First-principles data

Q: What does r²SCAN on r²SCAN+rVV10 geometries give for a surface Ru atom (bonded to 6 Al and 4 Ru, and to 2 C of the adsorbate; 0.2 Å above the adsorbate-free surface's top heavy atom) beside intact adsorbed CoCp2 on bare, unpassivated (110) RuAl (adsorbed at an areal density of 1.00/nm²) (remark: partly dissociated, with a bond stretched by over 18%; may be in another magnetic state; at best metastable, as a reacted form is lower)?
A: The atoms-in-molecules (AIM) charge on Ru in the ground state is -1.39 e and the Q_Bader of Ru (final state, incl. core-hole charge) is -1.31 e.

Task: estimate the HSE06 on r²SCAN geometries result for heavily Sn-doped InAlP2 (P-4m2) with 6.25% substitution on the Al sublattice (6.8×10²⁰ cm⁻³) (chemically ordered alloy, periodic neutral impurities, r2SCAN lattice of the undoped host, spin-orbit coupling neglected) (remark: not checked against measurements).
Answer: computed mean energy of the majority-spin Sn s level in the gap relative to the VBM 1.95 eV, computed onset of the majority-spin Sn s-derived gap state above the VBM 1.86 eV, computed top of the majority-spin Sn s level in the gap above the valence band edge 2.07 eV, occupancy of the majority-spin in-gap Sn s level 100 % and Sn character of the majority-spin Sn s level in the band gap 31 %